Ge2Sc2STe4 (space group Cm) was studied in LDA, where its mean atomic volume equals 26.3 Å^3/atom.